DFT results

compound & space group & case & theory & remark & theoretical electronic band gap [eV] \\
\hline
NaZnAs & P-6m2 & - & PBEsol & doubtful: the gap is so narrow that the bands may be crossed or inverted & 0.11 \\
cubic SrSiO$_{3}$ & Pm-3m & -1.5% [110] uniaxial strain & HSE06 & - & 4.74 \\